Computed values

| Formula | Case | Functional | Remark | Result |
|---|---|---|---|---|
| Ga1 P1 | nitrogen replacing phosphorus adjacent to a gallium monovacancy (NP–VGa), -1 charge state, C_3v configuration | RPBE at r2SCAN's lattice | the cell may be too small | mean distance from N to 3 Ga neighbours (for the defect's N, 64-site cell, one k-point) 1.924 Å |
| In1 P1 | strontium replacing indium (SrIn), q = -1, defect density 1×10²⁰ cm⁻³, without phonon-carrier scattering | PBEsol (partly with r2SCAN force constants) + T-matrix and Boltzmann transport | the same calculation in r2SCAN missed its lab check on dopants that give free carriers; the defect's scattering is probably a little low | lattice thermal conductivity at 200 K 23.2 W/(m K); lattice thermal conductivity at 400 K 13.5 W/(m K); lattice thermal conductivity at 600 K 9.43 W/(m K) |